r²SCAN run on Rh₃Bi₄ [C2/m, monoclinic], (311̄) slab finished: work function = 4.17 eV
r²SCAN run on CaSn₂O₄ [Imma, orthorhombic] finished: G-modulus = 19 GPa, Young modulus = 53 GPa
r²SCAN run on Ba₃W₂O₉ [R3̄c, rhombohedral] finished: D_calc = 7.36 g/cm^3, formation energy with respect to competing phases = 0 meV/atom, cohesive energy (E_coh) = 6.32 eV per atom
RPBE run on CoSiTe [Pbca, orthorhombic], (001) slab finished: hydrogen adsorption energy calculated with the RPBE functional = -0.09 eV
r²SCAN run on In₂Hf₇N₈ [P3̄m1, trigonal] finished: average volume per atom = 13.5 Å3/atom
r²SCAN+rVV10 run on BiRu₂O₆ [P3̄1m, trigonal], (101̄2) slab finished: surface energy per unit area = 1.12 J m⁻²
r²SCAN run on KSc₄B₆O₂ [P3̄m1, trigonal] finished: average volume per atom = 11.2 Å3/atom
r²SCAN+rVV10 run on Rb₂TeSe₃ [P2₁/c, monoclinic] finished: magnetic moment = 0.00 Bohr magnetons per atom
r²SCAN+rVV10 run on YZr4O9 [P1] finished: average volume per atom = 12.2 Å3/atom
r²SCAN run on In5As3P2 [C2] finished: bulk modulus B0 = 62 GPa
r²SCAN run on ScGaGe₂ [Cmcm, orthorhombic] finished: average volume per atom = 18.6 Å3/atom
the study of a defect in HSE06 (with r²SCAN+rVV10's lattice and size correction) run on Cu₃Ga₃Te₄Se₂ [C2, monoclinic], Hᵢ finished: defect acceptor ionization energy EA − EV calculated with HSE06 = 0.74 eV, HSE06 depth of the defect's deepest level from the nearer band edge = 0.66 eV, HSE06 donor ionisation energy of interstitial hydrogen (level below EC) = 0.66 eV, HSE06 ΔE_form(H_i, q = +1) at the top of the valence band with the chemical potential taken from H₂ gas = 1.32 eV